Simulation summary

As measured, TiC (Fm-3m) has a shear modulus of 186 GPa (face centered cubic) and a Young's modulus of 440 GPa. DFT (r2SCAN) predicts that rock-salt TiC [Fm-3m] has a G of 193 GPa and a Young's modulus of 466 GPa.

r²SCAN+rVV10 with HSE06 band edges predicts that c-BN(110) covered by YPt2(110) (remark: this method failed a lab check: a barrier's change between two metals on one substrate) has an electron injection barrier of 2.67 eV and a hole injection barrier of 3.12 eV.